Calculations on interstitial Cl in BN (F-43m) (in the lowest form on its migration path) with HSE06 (remark: not checked against measurements) yield a lowest principal value of the elastic dipole (positive if it expands the crystal) (charge +1, Fermi level at the valence band top) of 38.1 eV, a middle principal value of the elastic dipole (positive if it expands the crystal) (charge +1, Fermi level at the valence band top) of 39.6 eV and a highest principal value of the elastic dipole (positive if it expands the crystal) (charge +1, Fermi level at the valence band top) of 72.6 eV. With PBE0-D3(BJ)//ωB97X-D3(BJ), we obtain for the gas-phase insertion BBr3 + SiH2 → BBr2SiH2Br a reaction enthalpy at 298 K of -255.4 kJ/mol.